HfSTe, nanosheet, +1% biaxial strain in its plane by HSE06 hybrid DFT -> calculated band gap 0.33 eV
BiSbSe3, sheet by HSEsol -> calculated band gap 1.00 eV
Zn2HfPbO6 (R3) by GGA-PBE -> calculated band gap 1.49 eV
NaLaSn2O6 (sodium lanthanum tin oxide) (P4/mmm), at 12 GPa by PBE0 -> calculated band gap 4.57 eV
InTe, sheet by HSE06@PBE -> calculated band gap 1.65 eV
HfZr2S3Se3 (P3m1), -1.5% uniaxial strain along [11-20] by HSE06 hybrid DFT -> calculated band gap 1.13 eV
HfWTi2O8 (hafnium tungsten titanium oxide) (Cmmm), -3% uniaxial strain along [100] by HSEsol -> calculated band gap 0.00 eV
Al2Ge2O5 (P-3m1), on the lattice of Sc2Ge2O5 by HSE06 hybrid DFT -> calculated band gap 1.57 eV